{"compound": "InAu₂Ag₂Y", "space_group": "Imm2, orthorhombic", "method": "SCAN", "remark": "doubtful: it includes the strain energy of another functional's geometry", "mixing energy relative to YAg₄In and YAu₄In in the F4̄3m structure [meV atom⁻¹]": -43.56}